Simulation summary

Within r²SCAN + SOC, orthorhombic Ti$_{5}$Pd$_{6}$Sn (Immm, no. 71) is found to have a magnetic anisotropy constant of 0.24 MJ/m³, a magnetic anisotropy energy of 0.058 meV per magnetic atom, a magnetic anisotropy field of 2.0 T, a magnetic hardness parameter of 1.83 and a bound on the energy product of 18 kJ/m³. Within DFT (r2SCAN), monoclinic Mg$_{8}$PtCu$_{2}$ (C2/m, no. 12) is found to have a field gradient Vzz (Pt) of -5.32 ×10²¹ V/m² and a field gradient's asymmetry (Pt) of 0.03. Within r²SCAN+rVV10 with HSE06 band edges, the 2D heterostructure SnS$_{2}$/BiTeBr (remark: this method failed a lab check: barrier for holes) is found to have a hole barrier from the lower sheet into the upper of 0.461 eV. Within DFT (r2SCAN), orthorhombic ZrAuSb$_{2}$ (Amm2, no. 38) is found to have a field gradient Vzz (Au) of -10.7 ×10²¹ V/m² and a field gradient's asymmetry (Au) of 0.72. The 193Ir Mössbauer resonance in orthorhombic Ca$_{3}$Ir (Cmcm, no. 63) was studied in r²SCAN+rVV10, where its quadrupole splitting (Ir) equals 0.96 mm/s, its field gradient Vzz (Ir) equals 6.16 ×10²¹ V/m² and its field gradient's asymmetry (Ir) equals 0.23. Within r²SCAN+rVV10, rhombohedral MnZr$_{6}$Br$_{12}$ (R$\bar{3}$, no. 148) is found to have an energy above hull of 7 meV/atom, a cohesive energy of 4.44 eV/atom and a density of 4.93 g/cm³. triclinic KRuBr$_{5}$ (P$\bar{1}$, no. 2) was studied in r²SCAN+rVV10, where its hole mass (at 8° from the normal to the bc plane) equals 12 m_e, its hole mass (at 14° from [01−1]) equals 17 m_e and its hole mass (at 26° from [011]) equals 26 m_e. A Cl-on-O substitution (ClO) in tetragonal BaMgO$_{2}$ (P4/nmm, no. 129) (2c site at fractional coordinates (0.25, 0.25, 0.66), growth optimized for forming this defect) was studied in r²SCAN with HSE06 band edges (remark: further charges may be stable), where its formation energy with Fermi level at valence band top (charge +1) equals -1.85 eV. The 193Ir Mössbauer resonance in monoclinic Co$_{2}$Ir (C2/m, no. 12) was studied in DFT (r2SCAN), where its quadrupole splitting (Ir) equals 0.65 mm/s, its field gradient Vzz (Ir) equals 4.21 ×10²¹ V/m² and its field gradient's asymmetry (Ir) equals 0.20. Within hybrid DFT (HSE06), Se on O's site in amorphous Hf2Si2O5N2 (remark: this method failed its lab check in oxides; a learned potential made the glass) is found to have a standard deviation over sites of the transition level above valence band (+2/+1) of 0.24 eV, a standard deviation over sites of the transition level above valence band (+1/0) of 0.45 eV and a standard deviation over sites of the transition level above valence band (+2/0) of 0.28 eV. Within DFT (r2SCAN), cubic BaSrInGa (F$\bar{4}$3m, no. 216) is found to have a mean Bader basin volume (Ba) of 30.0 Å³, a mean Bader basin volume (Sr) of 22.8 Å³, a mean Bader basin volume (In) of 45.2 Å³ and a mean Bader basin volume (Ga) of 40.5 Å³. Within r²SCAN + SOC, holes in monoclinic K$_{2}$Sn$_{2}$S$_{5}$ (C2/c, no. 15) is found to have a highest power factor over relaxation time (600 K) of 19 ×10¹⁰ W/(m K² s). Within r²SCAN + SOC, CrBe$_{2}$ Laves phase is found to have an orbital moments (spins along c, Cr) of -0.007 μB and an orbital moments (spins along a, Cr) of -0.008 μB. IrMoSe4 (P1) was studied in r²SCAN+rVV10 shifted to the HSE06 gap, where its refractive index at 589 nm (perpendicular to the ac plane) equals 3.66, its refractive index at 589 nm (along c) equals 4.76 and its refractive index at 589 nm (along a) equals 5.12. tetragonal FeCo$_{2}$GaN (P4/mmm, no. 123) was studied in r²SCAN + SOC, where its magnetic anisotropy constant equals -0.59 MJ/m³ and its magnetic anisotropy energy equals -0.064 meV per magnetic atom. Within r²SCAN+rVV10, Ba2RhBiN (P4/mmm) is found to have a daylight through a 10 nm film of 47 %. monoclinic K$_{8}$I$_{3}$Cl$_{4}$ (C2/m, no. 12) was studied in r²SCAN+rVV10, where its volume equals 39.0 Å³/atom. hexagonal TaWCo$_{6}$ (P$\bar{6}$m2, no. 187) was studied in r²SCAN + SOC, where its magnetic anisotropy constant equals 0.46 MJ/m³ and its magnetic anisotropy energy equals 0.045 meV per magnetic atom. Within r²SCAN + SOC, electrons in the conduction band of hexagonal Sr$_{3}$(BO$_{3}$)As (P6$_{3}$/mmc, no. 194) is found to have a highest power factor over relaxation time (300 K) of 11 ×10¹⁰ W/(m K² s). Li3Cr2ZrS6 (C2/m) was studied in hybrid DFT (HSE06), where its computed band gap equals 0.54 eV. Within r²SCAN+U+rVV10, tetragonal Fr$_{2}$CoCl$_{5}$ (I4mm, no. 107) is found to have a mean Bader basin volume (Fr) of 41.0 Å³, a mean Bader basin volume (Co) of 10.8 Å³ and a mean Bader basin volume (Cl) of 31.4 Å³. Within r²SCAN with HSE06 band edges, N on S's site in SrGaAlS4 (P4/nbm) is found to have a transition level above valence band (0/-1) of 1.42 eV and a transition level below conduction band (0/-1) of 2.32 eV. NaSr2AmTi4O12 (P-42m) was studied in DFT (r2SCAN), where its formation energy equals -3.29 eV/atom. Within r²SCAN+rVV10, LuTa6Cl18 (R-3) is found to have a nearest neighbours (Ta–Cl) of 2.43 Å and a nearest neighbours (Lu–Cl) of 2.59 Å. Within r²SCAN + SOC, orthorhombic SrNb$_{2}$O$_{4}$ (Pbcm, no. 57) is found to have a undoped Seebeck coefficient with scattering by density of states (600 K) of 949 μV/K. orthorhombic In$_{4}$Se$_{3}$ (Pnnm, no. 58) was studied in r²SCAN+rVV10 and r²SCAN, where its hole polaron mass equals 0.36 m_e. monoclinic AgMgPdF$_{6}$ (C2/c, no. 15) was studied in r²SCAN shifted to the HSE06 gap, where its computed onset above band gap equals 0.11 eV and its direct absorption at 589 nm equals 18 per μm. A random alloy of GaN0.938Sb0.062 (P63mc) was studied in hybrid DFT (HSE06), where its computed band gap equals 0.98 eV. Within r²SCAN+rVV10, the 197Au Mössbauer resonance in orthorhombic RbZnAuSe$_{2}$ (Cmme, no. 67) is found to have a quadrupole splitting (Au) of -5.05 mm/s, a field gradient Vzz (Au) of -44.5 ×10²¹ V/m² and a field gradient's asymmetry (Au) of 0.65. monoclinic Ce$_{2}$CuS$_{4}$ (P2$_{1}$/m, no. 11) was studied in DFT (r2SCAN), where its mean Bader basin volume (Ce) equals 19.5 Å³, its mean Bader basin volume (Cu) equals 12.0 Å³ and its mean Bader basin volume (S) equals 24.6 Å³. Within DFT (r2SCAN), the 197Au Mössbauer spectrum of Ti8Au2C3N3 (P-3m1) is found to have a quadrupole splitting (Au) of -3.61 mm/s, a field gradient Vzz (Au) of -34.1 ×10²¹ V/m² and a field gradient's asymmetry (Au) of 0.00. monoclinic BaFe(PO$_{4}$)$_{2}$ (C2/m, no. 12) was studied in DFT (r2SCAN), where its spin wave stiffness equals 70 meV Å² and its exchange stiffness equals 0.70 pJ/m.